TiVTa2O8 (space group Imm2, No. 44) by WC (remark: doubtful: it includes the strain energy of another functional's geometry) → formation energy referenced to the I41md phases of TiTaO4 and VTaO4 -13.22 meV per atom